{"formula": "ordered PbS0.75Se0.25", "sg": "R-3m", "case": "neutral Se_S (site 1 of 2), 32-atom cell", "xc": "PBE", "theoretical largest Eg near the Fermi energy [eV]": 0.354, "theoretical energy gap between occupied and unoccupied states [eV]": 0.354}
{"formula": "Sr3Sn2O7", "sg": "Cmcm", "xc": "LDA", "theoretical largest Eg near the Fermi energy [eV]": 2.303, "theoretical energy gap between occupied and unoccupied states [eV]": 2.303}
{"formula": "wurtzite cadmium sulphide", "xc": "PBE", "theoretical largest Eg near the Fermi energy [eV]": 1.204, "theoretical energy gap between occupied and unoccupied states [eV]": 1.204, "experiment": "band gap 2.42 eV (wurtzite, at Γ)"}
{"formula": "Li5CuO2S", "sg": "P4/mmm", "case": "As_S, 1 in 4", "xc": "vdW-DF-cx", "theoretical largest Eg near the Fermi energy [eV]": 1.776, "theoretical energy gap between occupied and unoccupied states [eV]": 0.000}
{"formula": "yttria", "sg": "R-3c", "xc": "LDA", "theoretical largest Eg near the Fermi energy [eV]": 4.396, "theoretical energy gap between occupied and unoccupied states [eV]": 4.396, "experiment": "Y2O3 (Ia-3): band gap 5.6 eV (approximate)"}
{"formula": "alpha-PbO2-type magnesium hydride", "case": "neutral Li_i, 24-atom cell", "xc": "PBE+D3", "theoretical largest Eg near the Fermi energy [eV]": 3.568, "theoretical energy gap between occupied and unoccupied states [eV]": 0.000}
{"formula": "ScInGa2O6", "sg": "R3", "xc": "HSE06", "theoretical largest Eg near the Fermi energy [eV]": 4.528, "theoretical energy gap between occupied and unoccupied states [eV]": 4.528}
{"formula": "InAl5Sb6", "sg": "P2", "case": "Hg substituting for Al (site 3 of 3), 1 in 10", "xc": "revTPSS", "theoretical largest Eg near the Fermi energy [eV]": 0.907, "theoretical energy gap between occupied and unoccupied states [eV]": 0.000}